Computed values

We ran PBEsol on perovskite CaTiO3 with 6 Zr for Ti in 8 formula units (one quasi-random cell, stress-free) (remark: not checked against measurements) and found that its energy of formation from the perovskites, 0.25 CaTiO$_3$ + 0.75 CaZrO$_3$ is 53.4 meV per formula unit.